Simulation summary

Q: What does rev-vdW-DF2 give for TiAg [P4/mmm]?
A: The density of states within about 0.2 eV of the Fermi level is 1.218 states/eV per atom, the mean Fermi velocity is 3.865 10⁵ m/s, the shear modulus (Hill average) is 37.23 GPa, the Young's modulus (Hill average) is 101.2 GPa, the elastic constant C11 is 150.9 GPa and the elastic constant C12 is 105.3 GPa.